## ScAuS2 (R3m)
DD-PBE0+SOC results
calculated bandgap: 1.14 eV

## chalcopyrite GaAs0.5P0.5 (I-42d)
r2SCAN results
E_form: -0.49 eV atom⁻¹

## Ag2Cu2TiTe4 (I-42m), +1.5% biaxial strain in the (001) plane, other dimensions held
PBEsol results
calculated E_g (direct): 1.058 eV

## AuCu3Zn4 (P4/mmm), +1.5% [100]/[001] shear strain
r2SCAN results
calculated bandgap: 0.00 eV

## Ti2MoRu (Fm-3m)
PET-OMat-S (machine-learned potential) results
remark: without LO-TO splitting
highest Γ-point phonon frequency: 258 cm⁻¹

## Ca2CdTe3 (P-3m1), keeping the Ca2MgTe3 lattice
HSE06 results
calculated E_g (direct): 2.411 eV

## Pb3CdSSe3 (Cm)
PET-MAD-S 1.6 (machine-learned potential) results
remark: without LO-TO splitting
highest Γ-point phonon frequency: 194 cm⁻¹

## Zn2Ge2P2SbAs (P1), +2.4% biaxial strain in the (001) plane, other dimensions held
HSE06 results
calculated bandgap: 0.93 eV

## SrPtAl2Si (I4mm)
optB88-vdW results
E_form: -0.84 eV atom⁻¹

## AuZn2Ga (P4/mmm)
HISS results
lowest q = 0 optical phonon frequency ν_opt (minus sign if imaginary): 71.41 cm⁻¹

## Ga2AlNP2 (I-4m2), uniaxial strain ∥ [001]: +1.5%
PET-OMAD-S+D3(BJ) (machine-learned potential) results
energy relative to the unstrained structure: 0.937 meV/atom
axial stress under uniaxial loading (tensile positive): 1.308 GPa

## Cs2NaRhF6 (Fm-3m)
LDA results
calculated bandgap: 1.90 eV

## ordered Sn0.2Si0.8C (I-4)
PBEsol results
E_form: -0.04 eV atom⁻¹

## IrNiGe (P4/nmm)
PBEsol results
E_form: -0.18 eV atom⁻¹

## La6As2Se3S (C2)
r2SCAN results
V/N: 28.4 Å³/atom

## MoN2 (P63/mmc), uniaxial strain ∥ [11-20]: -1.2%
PBEsol results
V/N: 9.2 Å³/atom

## H4CrO2Br2 (C2/m)
PBEsol results
V/N: 15.7 Å³/atom

## ordered MoS0.5SeTe0.5 (Pm)
LDA results
lowest q = 0 optical phonon frequency ν_opt (minus sign if imaginary): 107.5 cm⁻¹

## ordered Rb0.5K0.5ClF (Cmcm)
PBEsol results
mean electronic dielectric constant ε_∞: 2.655
mean long-wavelength refractive index: 1.629

## TiMo2TaSi4 (Pmm2)
MS2 results
electronic density of states near the Fermi level (within about 0.2 eV): 0.441 states/eV per atom

## CdTa2O6 (Imm2)
r2SCAN results
E_form: -2.70 eV atom⁻¹

## Co4ZrTaSi4 (Cmmm), +1.6% biaxial strain in the (001) plane, other dimensions held
PBEsol results
remark: without LO-TO splitting
highest Γ-point phonon frequency: 517 cm⁻¹

## Al2B3N5 (Imm2), -1% biaxial strain in the (001) plane
TM results
V/N: 7.5 Å³/atom

## TiTaNbC3 (P4mm), keeping the VTaNbC3 lattice
SOGGA results
electronic density of states near the Fermi level (within about 0.4 eV): 0.297 states/eV per atom

## In2AlNSb2 (I-4m2)
HSE06 results
lowest q = 0 optical phonon frequency ν_opt (minus sign if imaginary): 42.85 cm⁻¹

## ordered Ba0.875Ca0.125O (P-6m2)
rigid-ion Morse (force field) results
remark: doubtful: the cell and its end members may not have kept one structure
BaO–CaO mixing energy (P63/mmc endmembers as reference): 42.69 meV/atom

## LiYPdSi (F-43m)
LDA results
electron band mass: 0.51 m0

## B19 WIr (Pmma), -1.5% biaxial strain in the (100) plane
r2SCAN results
lowest q = 0 optical phonon frequency ν_opt (minus sign if imaginary): 89.24 cm⁻¹

## AuAg2Zn (I4/mmm)
TM results
electronic density of states near the Fermi level (within about 0.2 eV): 0.274 states/eV per atom
⟨v_F⟩: 12.73 10⁵ m/s

## La3C (R-3m)
PBEsol results
lowest q = 0 optical phonon frequency ν_opt (minus sign if imaginary): -37.63 cm⁻¹

## Zn2N (Pnnm)
r2SCAN results
remark: without LO-TO splitting
highest Γ-point phonon frequency: 405 cm⁻¹

## PtAgCu2 (I4/mmm)
PET-MAD-S 1.6 (machine-learned potential) results
Hill shear modulus: 46.38 GPa
modulus of elasticity (Hill average): 126.4 GPa
elastic tensor component C11: 221.3 GPa
elastic tensor component C12: 101.8 GPa
elastic tensor component C13: 143.7 GPa
elastic tensor component C33: 163.5 GPa